{"formula": "thorium titanium tungsten nitride (Th₂TiWN₆)", "sg": "No. 146", "xc": "DFT-r2SCAN", "ρ_calc [g/cc]": 10.23, "energy relative to the most stable decomposition products [meV/atom]": 16, "cohesive energy per atom [eV/atom]": 6.87}
{"formula": "Tl4TiO4", "sg": "I-4", "xc": "DFT-r2SCAN", "atomic volume [Å3/atom]": 19.3}